## am-InGaZnO$_{4}$, In atom (neighbours O at 2.14, 2.16, 2.18, 2.19, 2.23 and 2.27 Å; nearest metal Zn at 3.08 Å; 6.01 Å from the defect) at an O vacancy (charge +1; the missing O was bonded to 2 In, 1 Ga and 1 Zn; nearest metals Zn at 2.2 Å, In at 2.3 Å, In at 2.3 Å, Ga at 2.5 Å and Zn at 3.3 Å)
DFT-r2SCAN results
remark: not checked against measurements; a learned potential made the glass; the structure isn't a minimum in HSE06; it may ionize in a larger cell; this method's Ga and In couplings were 30 to 70% too small in two measured radicals; the isotropic part lacks core polarization; this form is never the stable one in HSE06
isotropic ¹¹⁵In hyperfine coupling: 79.2 MHz
principal ¹¹⁵In hyperfine value (smallest in size): 78.2 MHz
principal ¹¹⁵In hyperfine value (middle in size): 78.3 MHz
principal ¹¹⁵In hyperfine value (largest in size): 81.2 MHz